r2SCAN, with independent particles gives Au4SiTl2 in #12 an imaginary part of the film's refractive index at 193 nm of 1.61 and an optical constant n of the film at a wavelength of 193 nm of 1.09.